In2AlBN4 (No. 6) was studied in SevenNet-l3i5 (machine-learned potential), where its cell volume per atom equals 11.8 Å³/atom.
PtIrSi2 (Pmn21) (-1% biaxial strain in the (001) plane) was studied in DFT-LDA, where its cell volume per atom equals 14.2 Å³/atom.
Within DFT (PBE), SmMn4Cu5Si4 (No. 140) is found to have a cell volume per atom of 13.6 Å³/atom.
Within DFT (PBE), SrCaTi2O6 (Amm2) is found to have a cell volume per atom of 12.1 Å³/atom.